Computed values

At the PBEsol on HSE06 geometries level, Ni replacing Zr in monoclinic ZrO2 (charge 0, spin 1, about C1 symmetry, nucleus: Zr with 7 O at 2.05 to 2.28 Å, 3.87 Å from the atom with the most spin) (remark: hardly checked against measurements for such a metal; a lower, rearranged state exists; not a gapped ground state in this method; the isotropic part lacks core polarization) shows a ⁹¹Zr anisotropic hyperfine coupling constant b (A∥ = a + 2b) of -0.18 MHz.
According to PBEsol on HSE06 geometries, a pair made of the O vacancy and La replacing Zr in ZrSiO4 (I41/amd) (charge 0, spin 1/2, about Cs symmetry, nucleus: Zr with 7 O at 2.06 to 2.26 Å, 3.17 Å from the atom with the most spin) (remark: this charge is never the stable one; the isotropic part lacks core polarization) has a ⁹¹Zr anisotropic hyperfine coupling constant b (A∥ = a + 2b) of -3.40 MHz.
According to r2SCAN on HSE06 geometries, Y on Hf's site next to Zr on Hf's site in HfO2 (Pca21) (charge +1, spin 1, about C1 symmetry, nucleus: Zr with 7 O at 2.03 to 2.26 Å, part of the defect, 4.37 Å from the atom with the most spin) (remark: the electron may be partly the host's own; the isotropic part lacks core polarization; in a test radical the isotropic part was over 25% off the all-electron value) has a ⁹¹Zr anisotropic hyperfine coupling constant b (A∥ = a + 2b) of 0.09 MHz.
At the PBEsol on HSE06 geometries level, a pair made of F replacing O and Al replacing Hf in HfZrO4 (hafnium zirconium oxide) (Pc) (polar orthorhombic phase, Hf and Zr in alternate (001) planes, charge -1, spin 1/2, on the O site with 2 Hf and 1 Zr at a mean 2.11 Å, about C1 symmetry, nucleus: Zr with 7 O at 2.07 to 2.26 Å, 3.52 Å from the atom with the most spin) (remark: hardly checked against measurements for such a metal; the orbital term is left out, and may be large; the isotropic part lacks core polarization) shows a ⁹¹Zr anisotropic hyperfine coupling constant b (A∥ = a + 2b) of 1.78 MHz.